Crystal & System & Theory & Remark & Result \\
\hline
layered hexagonal phase of AlN containing zinc at 8.33% and silicon at 8.33% of the cation sites, constrained to stay flat & clamped to the wurtzite phase's (0001) plane at -3% biaxial strain, one quasi-random Al40Zn4Si4N48 cell & r2SCAN+rVV10 & the same calculation in HSE06 missed its lab check & theoretical band gap (counting any defect levels) 3.62 eV \\
cerium-doped tetragonal ZrO$_2$ (P42/nmc) at 12.5% cation substitution, dopants stacked in consecutive adjacent cation planes normal to the polar structure's c axis & stress-free, Zr28Ce4O64 cell & HSE06 on r2SCAN+rVV10 geometries & not checked against measurements & theoretical band gap (counting any defect levels) 4.06 eV \\
Y-substituted polar orthorhombic ZrO$_2$ with Y on 12.5% of cation sites and 3.12% of the O sites vacant to compensate it & stress-free, one quasi-random Zr28Y4O62 cell & HSE06 on r2SCAN+rVV10 geometries & not checked against measurements; a more distorted form of the stress-free polar phase is lower & theoretical band gap (counting any defect levels) 4.96 eV \\
polar orthorhombic (Pca21) ZrO2 with Sr on 6.25% of the cation sites and compensating vacancies on 3.12% of the O sites & (001) film at +2% biaxial strain, one quasi-random Zr30Sr2O62 cell & HSE06 on r2SCAN+rVV10 geometries & not checked against measurements & theoretical band gap (counting any defect levels) 4.95 eV \\
centrosymmetric orthorhombic (Pbcn) HfO$_2$ with Ge dopants on 18.8% of the metal sites & stress-free, one quasi-random Hf26Ge6O64 cell & HSE06 on r2SCAN+rVV10 geometries & not checked against measurements & theoretical band gap (counting any defect levels) 5.60 eV \\
P21/c-phase Hf$_{0.5}$Zr$_{0.5}$O$_2$ with 3.12% of cation sites Y, 3.12% of cation sites Sc and 1.56% of O sites vacant to compensate charge & stress-free, one quasi-random Hf15Zr15YScO63 cell & HSE & not checked against measurements & theoretical band gap (counting any defect levels) 5.20 eV \\
AlN, layered hexagonal, buckling suppressed by constraint, La dopant on 16.7% of cation sites & clamped to the wurtzite phase's (0001) plane at -2% biaxial strain, one quasi-random Al40La8N48 cell & HSE06 on r2SCAN+rVV10 geometries & this method missed its lab check & theoretical band gap (counting any defect levels) 2.59 eV \\
Pca21-phase ZrO$_2$ with calcium on 3.12% of its cation sites, 1.56% of its O sites vacant to compensate and a further 1.56% vacant without compensation & stress-free, one quasi-random Zr31CaO62 cell & DFT-LDA & not checked against measurements & theoretical band gap (counting any defect levels) 1.31 eV \\
Nd:HfO$_2$ in the antipolar Pbca phase, 12.5 cation% Nd, with compensating V_O on 3.12% of O sites & stress-free, one quasi-random Hf28Nd4O62 cell & HSE06 on r2SCAN+rVV10 geometries & not checked against measurements; 4f levels left out & theoretical band gap (counting any defect levels) 5.64 eV \\
wurtzite Al0.67Sc0.33N with In on 12.5% of the cation sites & stress-free, one quasi-random Al26Sc16In6N48 cell & HSE & this method missed its lab check & theoretical band gap (counting any defect levels) 4.11 eV \\
ilmenite-structured GdScO$_3$ & stress-free, space group R-3 & HSE06 on r2SCAN+rVV10 geometries & not checked against measurements; the ilmenite-type cell's phonons weren't tested; 4f levels left out & theoretical band gap 6.04 eV \\
zb-GaN:Er with Er on 8.33% of cation sites & stress-free, one quasi-random Ga44Er4N48 cell & HSE06 on r2SCAN+rVV10 geometries & this method missed its lab check; 4f levels left out & theoretical band gap (counting any defect levels) 3.09 eV \\
La:Hf$_{0.5}$Zr$_{0.5}$O$_2$ in the antipolar Pbca phase, 6.25 cation% La, with compensating V_O on 1.56% of O sites & clamped to the polar phase's (111) plane at -2% biaxial strain, in its own lowest orientation, one quasi-random Hf15Zr15La2O63 cell & HSE06 on r2SCAN+rVV10 geometries & not checked against measurements & theoretical band gap (counting any defect levels) 5.03 eV \\
Dy-substituted polar orthorhombic Hf$_{0.5}$Zr$_{0.5}$O$_2$ with Dy on 12.5% of cation sites and 3.12% of the O sites vacant to compensate it & stress-free, one quasi-random Hf14Zr14Dy4O62 cell & HSE & not checked against measurements; 4f levels left out & theoretical band gap (counting any defect levels) 5.34 eV \\
rutile TiO$_2$–ZrO$_2$ with (001) superlattice ordering & 1 and 3 cation planes in turn, stress-free, space group Cmmm & GGA-PBEsol & not checked against measurements & theoretical band gap 2.61 eV \\
Pca21-phase Hf$_{0.5}$Zr$_{0.5}$O$_2$ with aluminum on 6.25% of its cation sites, 1.56% of its O sites vacant to compensate and a further 3.12% vacant without compensation & stress-free, one quasi-random Hf15Zr15Al2O61 cell & GGA-PBEsol & not checked against measurements & theoretical band gap (counting any defect levels) 1.23 eV \\
wurtzite GaN with 8.33% La on the cation sublattice & (0001) film at -1% biaxial strain, one quasi-random Ga44La4N48 cell & HSE06 on r2SCAN+rVV10 geometries & this method missed its lab check & theoretical band gap (counting any defect levels) 2.84 eV \\
antipolar Pbca phase of HfO$_2$ & clamped to the polar phase's (011) plane at 0% biaxial strain, in its own lowest orientation & HSE06 on r2SCAN+rVV10 geometries & not checked against measurements & theoretical band gap 6.06 eV \\
tetragonal-phase ZrO$_2$ with space group P42/nmc & clamped to the polar phase's (001) plane at 0% biaxial strain, in its own lowest orientation & r²SCAN & not checked against measurements & theoretical band gap 4.66 eV \\
Sn-doped tetragonal Hf$_{0.5}$Zr$_{0.5}$O$_2$ (P42/nmc) with 6.25% of the cation sites substituted & clamped to the polar phase's (111) plane at 0% biaxial strain, in its own lowest orientation, one quasi-random Hf15Zr15Sn2O64 cell & HSE06 on r2SCAN+rVV10 geometries & not checked against measurements & theoretical band gap (counting any defect levels) 5.79 eV \\
Si-doped monoclinic ZrO$_2$ (P21/c) with 6.25% of cation sites substituted & clamped to the polar phase's (001) plane at +3% biaxial strain, in its own lowest orientation, one quasi-random Zr30Si2O64 cell & HSE06 on r2SCAN+rVV10 geometries & not checked against measurements & theoretical band gap (counting any defect levels) 5.28 eV \\
polar orthorhombic (Pca21) ZrO2 with Ba on 3.12% of the cation sites and compensating vacancies on 1.56% of the O sites & (001) film at -3% biaxial strain, one quasi-random Zr31BaO63 cell & GGA-PBEsol & not checked against measurements & theoretical band gap (counting any defect levels) 3.67 eV \\
monoclinic (P21/c) HfO2 with La on 12.5% of the cation sites and W on 6.25% of the cation sites & stress-free, one quasi-random Hf26La4W2O64 cell & HSE & not checked against measurements; the monoclinic phase is strongly distorted & theoretical band gap (counting any defect levels) 4.32 eV \\
polar orthorhombic (Pca21) ZrO2 with Sc on 3.12% of the cation sites and Nb on 3.12% of the cation sites & stress-free, one quasi-random Zr30ScNbO64 cell & GGA-PBEsol & not checked against measurements & theoretical band gap (counting any defect levels) 3.14 eV \\